Simulation summary

Compound & System & Functional & Energy relative to the unstrained cell [meV/atom] & Uniaxial stress, positive in tension [GPa] \\
\hline
rhombohedral aluminum carbide & uniaxially strained by +2% along [0001] & PET-OMAD-S (machine-learned potential) & 4.652 & 6.358 \\